Simulation summary

HSE06//r2SCAN+rVV10 gives the removal of one surface atom as SiCl3(g) on initially bare Si0.5Ge0.5(100), with buckled dimers (p(2×2)), after adsorbing 9.8 Cl per nm² (1.23 nm² cell) (remark: not checked against measurements; a rebuilt layer, which a real surface needn't reach; an upper bound; one random arrangement of the alloy) a removal energy (at the easiest site found, with any ligands taken from the surface) of 1.63 eV. rev-vdW-DF2 gives the reaction TiCpCl3(g) + 15 AlH(CH3)2(g) → Al3Ti(s) + AlCp(g) + 10 Al(CH3)3(g) + AlCl3(g) + 15/2 H2(g) (remark: this method missed its lab check, putting depositions too far uphill) an electronic reaction energy of -5.80 eV, a reaction free energy with each gas at 1 bar (200 °C) of -6.14 eV, a reaction free energy with each gas at 1 bar (300 °C) of -6.27 eV and a reaction free energy with each gas at 1 bar (400 °C) of -6.38 eV.